Computed values

At the WC level, cubic perovskite SrTaO3 (Pm-3m) shows an electronic DOS in a window of about ±0.2 eV centered on the Fermi energy of 0.228 states/eV per atom.
At the vdW-DF2 level, MgZnSiAl$_{2}$ (I4mm, #107) (+2% axial strain in the [110] direction) shows an electronic DOS in a window of about ±0.2 eV centered on the Fermi energy of 0.315 states/eV per atom.
According to HSE12, Ir7Sn (Fm-3m) (+2.4% uniaxial strain along [110], other dimensions held) has an electronic DOS in a window of about ±0.2 eV centered on the Fermi energy of 0.459 states/eV per atom.
At the DFT-LDA level, SnSe$_{2}$ (tin(IV) selenide) (R-3m, #166) (in the unit cell of PtSe$_{2}$) shows an electronic DOS in a window of about ±0.2 eV centered on the Fermi energy of 0.137 states/eV per atom.
At the DFT (PBEsol) level, Nb$_{3}$CoNi$_{2}$Si$_{3}$ (P3m1, #156) (in the unit cell of Hf$_{3}$CoNi$_{2}$Si$_{3}$) (remark: doubtful: the average over energy may be far from the value at the Fermi level itself, and can even change the other way) shows an electronic DOS in a window of about ±0.2 eV centered on the Fermi energy of 0.585 states/eV per atom.
According to optB88-vdW, rammelsbergite (NiAs2) (Pnnm) (+2.25% biaxial strain in the (001) plane, other dimensions held) has an electronic DOS in a window of about ±0.2 eV centered on the Fermi energy of 0.425 states/eV per atom.
At the hybrid DFT (HSE06) level, BaAs (P6$_{3}$/mmc, #194) shows an electronic DOS in a window of about ±0.2 eV centered on the Fermi energy of 0.231 states/eV per atom and a ⟨v$_{F}$⟩ of 7.431 10⁵ m/s.
At the DFT-LDA level, FeB-type TiSi (Pnma) (+2.4% shear strain between [001] and [100]) shows an electronic DOS in a window of about ±0.2 eV centered on the Fermi energy of 0.322 states/eV per atom.